First-principles data

A Ga atom (bonded to 4 O; 3.16 Å from the defect) at an O vacancy holding two H (charge 0; as two H on metals; the missing O was bonded to 4 In; nearest metals In at 2.1 Å, In at 2.2 Å, In at 2.3 Å, In at 2.4 Å and Ga at 3.2 Å) in In-Ga-Zn oxide (amorphous, 4:1:1 metal atomic ratio) was studied in HSE06 on r2SCAN geometries (remark: such values missed their lab check; a learned potential made the glass), where its nuclear quadrupole coupling constant C_Q of ⁷¹Ga equals 7.4 MHz.
Within r2SCAN on HSE06 geometries, the Sc_Hf–Zr_Hf pair in monoclinic HfO2 (charge 0, spin 1/2, about C1 symmetry, nucleus: Sc with 7 O at 2.06 to 2.33 Å, part of the defect, 2.19 Å from the atom with the most spin) (remark: not checked against measurements) is found to have a ⁴⁵Sc quadrupolar coupling constant CQ of -11.4 MHz.